First-principles data

r2SCAN with HSE06 band edges gives K_Ba in BaSi7N10 [Pc, monoclinic] (in the growth that favours it most) (remark: further charges may be stable) an energy of defect formation with the Fermi level at the gap centre of 0.11 eV.
r2SCAN with HSE06 band edges gives K on Ba's site in Ba2LaNbO6 [C2/m] (in the growth that favours it most) (remark: further charges may be stable) an energy of defect formation with the Fermi level at the gap centre of -0.09 eV.
r2SCAN with HSE06 band edges predicts that H_i in AgBi3O2(PO4)2 [P1, triclinic] (in equilibrium with the phases into which the crystal would decompose) has an energy of defect formation with the Fermi level at the gap centre of 1.05 eV.
r2SCAN with HSE06 band edges gives Li_Be in Zn3BeSe4 [I-42m, tetragonal] (in the growth that favours it most) an energy of defect formation with the Fermi level at the gap centre of -0.13 eV.